Calculated properties

optB88-vdW gives a neutral O vacancy (site 1 of 2) in tetragonal Ca1 Hf1 O8 V2 (I-4m2) (36-atom cell) a net spin moment of the cell of 1.996 μB and a largest spin moment on one atom of 1.651 μB.

OFR2 predicts that Ti-site Ga in L21 TiCu2Al (1 in 8) (remark: doubtful: it includes the strain energy of another functional's geometry) has a substitution energy of 1.22 eV.

SOGGA11 gives a neutral Mg vacancy (next to 1 S and 3 Se) in rhombohedral Mg3 S2 Se5 Zn4 (R3m) (42-atom cell, from the pure elements) (remark: doubtful: it includes the strain energy of another functional's geometry) a formation energy of 5.24 eV.

r2SCAN+rVV10 gives Se-site Zn (site 2 of 3) in monoclinic zirconium triselenide (P2_1/m) (1 in 24) (remark: doubtful: a label or description may not fit the structure that was computed) a substitution energy of 0.36 eV.

rVV10 gives Ni-site Co in tetragonal Ge3 Ni1 Sr1 (I4mm) (1 in 5) a density of states within about 0.4 eV of the Fermi level of 0.361 states/eV per atom.

DFT (r2SCAN) predicts that Pt-site Pb in hexagonal Pt2 Si3 (P6_3/mmc) (25% Pb) has a density of states within about 0.4 eV of the Fermi level of 0.282 states/eV per atom.

hybrid DFT (HSE06) predicts that Br-site Se (site 2 of 2) in rhombohedral Br6 K2 Rb1 Sb1 (R3) (1 in 18) has a substitution energy of 2.32 eV.

DFT (r2SCAN) predicts that neutral antisite La on the In sublattice in hexagonal Ca1 In2 La1 Rh4 (P-6m2) (32-atom cell) has a mean outward shift of the defect site's first shell of neighbours of 0.027 Å and a largest shift of a host atom of 0.348 Å.